Simulation summary

* La8NiAl2 (space group C2/m): DFT (r2SCAN) interband ε2 (3 eV) 12, interband ε2 (5 eV) 4.9
* La₆Co₂Pd (space group P3̄1m): r²SCAN+rVV10 interband ε2 (0.5 eV) 64, interband ε2 (0.75 eV) 45, interband ε2 (1 eV) 40, interband ε2 (1.25 eV) 34, interband ε2 (1.5 eV) 23, interband ε2 (2 eV) 15
* BaRhSi₂ (space group Cmcm): DFT (r2SCAN) interband ε2 (0.5 eV) 40, interband ε2 (0.75 eV) 31, interband ε2 (1 eV) 23, interband ε2 (1.25 eV) 18, interband ε2 (1.5 eV) 13, interband ε2 (2 eV) 8.8
* Ti₂RuGa₂ (space group P4/mbm): DFT (r2SCAN) interband ε2 (0.5 eV) 42, interband ε2 (0.75 eV) 46, interband ε2 (1 eV) 44, interband ε2 (1.25 eV) 32, interband ε2 (1.5 eV) 30, interband ε2 (2 eV) 29